With an optimally tuned hybrid (PBE-based), we obtain for Ga<sub>5</sub>V<sub>4</sub>O<sub>16</sub>(PO<sub>4</sub>)·H<sub>2</sub>O (P1) a tuned share of exact exchange at short range of 22.4 % and a spread of the Wannier function that it's tuned on of 1.05 Å².

With an optimally tuned hybrid (PBE-based), we obtain for Sr10V6O25 (P-6) a tuned share of exact exchange at short range of 27.3 % and a spread of the Wannier function that it's tuned on of 1.93 Å².

With an optimally tuned hybrid (PBE-based), we obtain for CdAg<sub>2</sub>GeSe<sub>2</sub>S<sub>2</sub> (Fmm2) a tuned share of exact exchange at short range of 31.0 % and a spread of the Wannier function that it's tuned on of 2.36 Å².

Calculations on W<sub>6</sub>NbMnSr<sub>24</sub>N<sub>32</sub> (Cm) with an optimally tuned hybrid (PBE-based) yield a tuned share of exact exchange at short range of 14.9 % and a spread of the Wannier function that it's tuned on of 2.24 Å².

With an optimally tuned hybrid (PBE-based), we obtain for GeSi2Te4SeS (I212121) a tuned share of exact exchange at short range of 32.4 % and a spread of the Wannier function that it's tuned on of 3.08 Å².

With an optimally tuned hybrid (PBE-based), we obtain for LiSiSe<sub>2</sub> (P-1) a tuned share of exact exchange at short range of 37.5 % and a spread of the Wannier function that it's tuned on of 2.49 Å².

With an optimally tuned hybrid (PBE-based), we obtain for chalcopyrite Ga<sub>0.5</sub>Al<sub>0.5</sub>As (I-42d) a tuned share of exact exchange at short range of 28.7 % and a spread of the Wannier function that it's tuned on of 3.03 Å².

With an optimally tuned hybrid (PBE-based), we obtain for InAgTlLiSe<sub>4</sub> (I-4) a tuned share of exact exchange at short range of 29.7 % and a spread of the Wannier function that it's tuned on of 2.42 Å².

Calculations on TaO(AsO4) (Pca21) with an optimally tuned hybrid (PBE-based) yield a tuned share of exact exchange at short range of 30.5 % and a spread of the Wannier function that it's tuned on of 1.69 Å².

Calculations on As<sub>2</sub>Te<sub>2</sub>S (R-3m) with an optimally tuned hybrid (PBE-based) yield a tuned share of exact exchange at short range of 16.7 % and a spread of the Wannier function that it's tuned on of 4.97 Å².

Calculations on TiPbBa<sub>2</sub>O<sub>6</sub> (Cm) with an optimally tuned hybrid (PBE-based) yield a tuned share of exact exchange at short range of 19.9 % and a spread of the Wannier function that it's tuned on of 1.50 Å².

With an optimally tuned hybrid (PBE-based), we obtain for In<sub>8</sub>CdMg<sub>3</sub>S<sub>16</sub> (P2/m) a tuned share of exact exchange at short range of 30.2 % and a spread of the Wannier function that it's tuned on of 1.96 Å².

Calculations on RbIO<sub>3</sub> (R3m) with an optimally tuned hybrid (PBE-based) yield a tuned share of exact exchange at short range of 27.7 % and a spread of the Wannier function that it's tuned on of 2.72 Å².

Calculations on ZnNa<sub>2</sub>H<sub>2</sub>Te (Pmmn) with an optimally tuned hybrid (PBE-based) yield a tuned share of exact exchange at short range of 40.2 % and a spread of the Wannier function that it's tuned on of 3.00 Å².

Calculations on LuYO<sub>4</sub> (Cm) with an optimally tuned hybrid (PBE-based) yield a tuned share of exact exchange at short range of 34.0 % and a spread of the Wannier function that it's tuned on of 1.97 Å².

Calculations on CsGaTe2 (I4/mcm) with an optimally tuned hybrid (PBE-based) yield a tuned share of exact exchange at short range of 33.7 % and a spread of the Wannier function that it's tuned on of 3.35 Å².

With an optimally tuned hybrid (PBE-based), we obtain for tetragonal TiSrO<sub>3</sub> a tuned share of exact exchange at short range of 22.3 % and a spread of the Wannier function that it's tuned on of 1.25 Å².

With an optimally tuned hybrid (PBE-based), we obtain for NaCa3AlAs2Se2 (P2/m) a tuned share of exact exchange at short range of 30.8 % and a spread of the Wannier function that it's tuned on of 3.15 Å².

Calculations on BaAcAgTe3 (Pnma) with an optimally tuned hybrid (PBE-based) yield a tuned share of exact exchange at short range of 40.1 % and a spread of the Wannier function that it's tuned on of 3.45 Å².

With an optimally tuned hybrid (PBE-based), we obtain for orthorhombic perovskite HfCdO<sub>3</sub> a tuned share of exact exchange at short range of 24.3 % and a spread of the Wannier function that it's tuned on of 1.50 Å².

With an optimally tuned hybrid (PBE-based), we obtain for MgPb<sub>2</sub>Se<sub>3</sub> (P-3m1) a tuned share of exact exchange at short range of 23.4 % and a spread of the Wannier function that it's tuned on of 5.04 Å².

Calculations on Hf<sub>4</sub>Au<sub>3</sub>Na<sub>5</sub>O<sub>12</sub> (C2/m) with an optimally tuned hybrid (PBE-based) yield a tuned share of exact exchange at short range of 30.5 % and a spread of the Wannier function that it's tuned on of 1.72 Å².

With an optimally tuned hybrid (PBE-based), we obtain for In2GaAlAs4 (I-4) a tuned share of exact exchange at short range of 26.4 % and a spread of the Wannier function that it's tuned on of 3.79 Å².

Calculations on Zn<sub>3</sub>GeAs<sub>2</sub>S<sub>2</sub> (P-4m2) with an optimally tuned hybrid (PBE-based) yield a tuned share of exact exchange at short range of 26.2 % and a spread of the Wannier function that it's tuned on of 2.91 Å².

With an optimally tuned hybrid (PBE-based), we obtain for CsRaBiTeO6 (P42/mmc) a tuned share of exact exchange at short range of 22.8 % and a spread of the Wannier function that it's tuned on of 1.02 Å².

With an optimally tuned hybrid (PBE-based), we obtain for Mg3ZnIn8S16 (P2/m) a tuned share of exact exchange at short range of 30.3 % and a spread of the Wannier function that it's tuned on of 1.96 Å².

With an optimally tuned hybrid (PBE-based), we obtain for Ta<sub>2</sub>SrBaO<sub>7</sub> (Immm) a tuned share of exact exchange at short range of 24.8 % and a spread of the Wannier function that it's tuned on of 1.23 Å².

Calculations on Ba<sub>8</sub>Sb<sub>5</sub>I (I-4) with an optimally tuned hybrid (PBE-based) yield a tuned share of exact exchange at short range of 26.2 % and a spread of the Wannier function that it's tuned on of 4.81 Å².

With an optimally tuned hybrid (PBE-based), we obtain for SnCu<sub>2</sub>BaS<sub>4</sub> (P3<sub>1</sub>21) a tuned share of exact exchange at short range of 26.4 % and a spread of the Wannier function that it's tuned on of 0.75 Å².

With an optimally tuned hybrid (PBE-based), we obtain for half-Heusler NbRuSb (F-43m) a tuned share of exact exchange at short range of 3.8 % and a spread of the Wannier function that it's tuned on of 3.04 Å².

Calculations on BiSr<sub>2</sub>LiSe (P6<sub>3</sub>/mmc) with an optimally tuned hybrid (PBE-based) yield a tuned share of exact exchange at short range of 40.0 % and a spread of the Wannier function that it's tuned on of 4.39 Å².

With an optimally tuned hybrid (PBE-based), we obtain for AlAgTe<sub>2</sub> (I-42d) a tuned share of exact exchange at short range of 34.7 % and a spread of the Wannier function that it's tuned on of 3.22 Å².